DFT results

[r2SCAN] OsTh3Te2 (space group C2/m, #12), (001)-oriented surface: work function = 4.43 eV
[r2SCAN] Zn2CdMgO4 (space group I-42m, #121): cell volume per atom = 12.8 A^3/atom
[r2SCAN] BaSiP2 (space group C2/c, #15): bulk modulus K = 58 GPa
[r²SCANh] GaCa3As3 (space group Pnma, #62): magnetic moment per atom = 0.00 Bohr magnetons per atom
[the bands' velocities (r²SCAN, with PBEsol's spin-orbit correction)] Au4Ag2Ca (space group I4/mmm, #139): plasma energy ħω_p (r2SCAN) = 5.59 eV
[r2SCAN] B3 BeS: r2SCAN-BTE phonon thermal conductivity at 300 K, maximised over all directions = 149.93 W m⁻¹ K⁻¹
[r²SCAN, from the optical spectrum] InCu2La2 (space group P4/mbm, #127): free-carrier plasma frequency ωp = 3.37 eV
[G0W0@HSE06 with spin-orbit coupling] PtAs (space group P21/c), start: HSE06: G0W0 class margin = 0.15 eV
[r²SCAN+U] MnZn3S4 (space group P3m1, #156), (10-10)-oriented surface: γ_surf = 0.51 J m⁻²
[HSE06] SnGa4As2Se (space group I-42m, #121): theoretical energy gap = 0.95 eV
[HSE06] BaAu2GeSe4 (space group I222): cell volume per atom = 28.8 A^3/atom
[HSE06] Rb2Te2 (space group P-62m): theoretical energy gap = 1.20 eV
[r²SCAN+rVV10] Li2OHI (space group Pnma, #62), (101)-oriented surface: γ_surf = 0.26 J m⁻²
[r²SCAN+rVV10] AlPdMg (space group Imma, #74): density = 5.32 g/cc, decomposition energy ΔEd (compound minus competing phases) = 18 meV per atom, cohesive energy Ec = 3.97 eV atom⁻¹, Fermi-level density of states = 0.28 per eV per atom
[r²SCAN+rVV10, for the best-conducting or the mean polarisation] In3Se (space group R-3m, #166): lowest plasmon energy ħω_p (highest-conductivity or averaged polarization) = 12.66 eV
[HSE06] Ca6SnO8 (space group Fm-3m): theoretical min. direct gap = 4.92 eV